{"compound": "ordered CaPt2Sn0.5Si1.5", "space_group": "P-4m2", "method": "DFT-r2SCAN", "plasma energy ħω_p [eV]": 4.74, "r.m.s. Fermi speed [×10⁵ m/s]": 6.53, "resistivity–mean free path product (ρλ) [×10⁻¹⁶ Ω m²]": 14.7, "lowest plasma frequency ωp [eV]": 2.16, "largest intraband plasma frequency [eV]": 5.60, "product of resistivity and electron mean free path along the most favourable axis [×10⁻¹⁶ Ω m²]": 10.5}
{"compound": "Cs3SmF6", "space_group": "C2/m", "method": "r²SCAN shifted to the HSE06 gap", "n∞": 1.47, "ε∞": 2.17, "n(589 nm)": 1.48, "long-wavelength refractive-index anisotropy": 0.002, "birefringence at 589 nm": 0.002, "Abbe value": 81}